Q: What does DFT-HSE06 give for the (11-20) surface of Zn3InGaO6 (R3m) (ending in Zn3InGaO6 over Zn3InGaO6, from the bulk band edges)?
A: The conduction band minimum below the vacuum level is 4.0 eV.

Q: What does DFT-HSE06 give for a (10-10)-oriented HP-bismuth(III) oxide surface (O-terminated, with O beneath, from the bulk band edges)?
A: The conduction band minimum below the vacuum level is 3.4 eV.

Q: What does DFT-r2SCAN give for the (10-10) surface of Er2O2Se (P-3m1) (ending in half a plane of Se over ErO, from the bulk band edges) (remark: 4f levels left out)?
A: The conduction band minimum below the vacuum level is 3.3 eV.

Task: estimate the DFT-HSE06 result for a (0001)-oriented trigonal yttrium oxyfluoride surface (F-terminated, with Y beneath, from the bulk band edges).
Answer: conduction band minimum below the vacuum level 0.9 eV

Q: What does DFT-HSE06 give for the (100) surface of RbNdTa2O7 (P4/mmm) (ending in Ta2O5 over RbNdO2, from the bulk band edges) (remark: 4f levels left out)?
A: The conduction band minimum below the vacuum level is 3.1 eV.

Q: What does DFT-r2SCAN give for a (100)-oriented K2SnCl4·H2O surface (Pnma) (terminated by 2 Cl, with H, Sn, HO and 2 K beneath, from the bulk band edges)?
A: The conduction band minimum below the vacuum level is 2.1 eV.

Task: estimate the DFT-HSE06 result for a (011)-oriented Bi2 S2 Se1 surface (Immm) (S-terminated, with Bi beneath, from the bulk band edges).
Answer: conduction band minimum below the vacuum level 4.4 eV

Task: estimate the DFT-HSE06 result for the (110) surface of half-Heusler ScAuSn (F-43m) (ending in ScAuSn over ScAuSn, from the bulk band edges).
Answer: conduction band minimum below the vacuum level 4.0 eV

Task: estimate the DFT-r2SCAN result for a (110)-oriented ordered Cd0.25Zn0.75Se surface (P-43m) (Se-terminated, with 2 Zn beneath, from the bulk band edges).
Answer: conduction band minimum below the vacuum level 4.4 eV

Q: What does DFT-r2SCAN give for a (102)-oriented Al1 B1 Cu2 Se4 surface (I-4) (Se-terminated, with Cu2AlBSe2 beneath, from the bulk band edges)?
A: The conduction band minimum below the vacuum level is 3.5 eV.

Q: What does r2SCAN+rVV10 give for a (010)-oriented Ba2 Ge1 S2 Se2 surface (P2_1/m) (Se-terminated, with Ba2GeS2 beneath, from the bulk band edges)?
A: The conduction band minimum below the vacuum level is 3.4 eV.

Task: estimate the DFT-HSE06 result for the (101) surface of BaZn2P2 (I4/mmm) (ending in P over Zn, from the bulk band edges).
Answer: conduction band minimum below the vacuum level 4.3 eV